Computed values

The reaction Cu* + Cl* + H(Me2amd)(g) → Cu(Me2amd)* + HCl(g) (Me2amd = N,N'-dimethylacetamidinate) at a top Cu atom (originally bonded to 3 Cl) on CuCl(110) (1.60 nm² cell) was studied in rev-vdW-DF2//r²SCAN+rVV10 (remark: not checked against measurements; the whole slab distorted, so it may not be the real surface), where its reaction energy of ligand uptake equals -0.09 eV. Within r²SCAN+rVV10, the reaction Hf(hfac)3* + F* + Hhfac(g) → Hf(hfac)4* + HF(g) at a top Hf atom (originally bonded to 6 F; already out on the surface, 6.3 Å from its lattice site) on fluorinated monoclinic HfO2(-111), with 18.3 F per nm² (in a rebuilt form of the surface, 1.31 nm² cell) (remark: not checked against measurements; crowded by its periodic images; the surface has many rebuilt forms, and lower ones may exist; the surface is metastable, as it has a lower form) is found to have a reaction energy of ligand uptake of 0.17 eV. The reaction Hf(PMe3)* + PMe3(g) → Hf(PMe3)2* at a top Hf atom (originally bonded to 6 F) on glassy HfOF2 (A = 1.39 nm² per surface cell) was studied in r²SCAN+rVV10 (remark: not checked against measurements; a state may be metastable; one site of one small amorphous model), where its reaction energy of ligand uptake equals -1.22 eV. Within ωB97M-V//r²SCAN+rVV10, the reaction Sn* + F* + Hacnac(g) → Sn(acnac)* + HF(g) (acnac = 4-iminopent-2-en-2-olate) at a top Sn atom (originally bonded to 6 F) on (001)-oriented SnF4 surface (A = 1.65 nm² per surface cell) (remark: not checked against measurements) is found to have a reaction energy of ligand uptake of -0.87 eV. The reaction Zr(NMe3)* + NMe3(g) → Zr(NMe3)2* at the added Zr atom (originally bonded to 6 F) on β-ZrF4(100) with one extra ZrF4 unit (A = 1.54 nm² per surface cell) was studied in rev-vdW-DF2//r²SCAN+rVV10 (remark: not checked against measurements), where its reaction energy of ligand uptake equals -1.00 eV. The reaction Hf(hfac)* + F* + Hhfac(g) → Hf(hfac)2* + HF(g) at a top Hf atom (originally bonded to 6 F) on (-111)-oriented HfF4 surface (A = 1.78 nm² per surface cell) was studied in HSE06-D3(BJ)//r²SCAN+rVV10 (remark: not checked against measurements), where its reaction energy of ligand uptake equals -0.32 eV. Within rev-vdW-DF2//r²SCAN+rVV10, the reaction Sn(acnac)2* + F* + Hacnac(g) → Sn(acnac)3* + HF(g) (acnac = 4-iminopent-2-en-2-olate) at a top Sn atom (originally bonded to 5 O and 1 F) on rutile-structured SnO2(110) after surface fluorination to 9.3 F/nm² (A = 1.29 nm² per surface cell) (remark: not checked against measurements; a state may be metastable; crowded by its periodic images; sensitive to the slab's thickness) is found to have a reaction energy of ligand uptake of 0.80 eV. Within RPBE//r²SCAN+rVV10, the reaction Cd* + F* + Hacac(g) → Cd(acac)* + HF(g) at a top Cd atom (originally bonded to 7 F) on CdF2(111) (1.50 nm² cell) (remark: not checked against measurements) is found to have a reaction energy of ligand uptake of 1.20 eV.